Simulation summary

Sr2CN2F2 (P-3m1) by DFT-HSE06 (remark: without LO-TO splitting) => maximum zone-center phonon frequency (no LO-TO splitting) 2152 1/cm
Al3AsSb2 (P3m1, No. 156) by DFT-PBEsol (remark: without LO-TO splitting) => maximum zone-center phonon frequency (no LO-TO splitting) 354 1/cm
CsF6RbTe (P3, No. 143), +1% biaxial strain parallel to (0001) by DFT-PBEsol (remark: without LO-TO splitting) => maximum zone-center phonon frequency (no LO-TO splitting) 504 1/cm
InSc8 (I4/mmm, No. 139) by DFT-PBEsol (remark: without LO-TO splitting) => maximum zone-center phonon frequency (no LO-TO splitting) 211 1/cm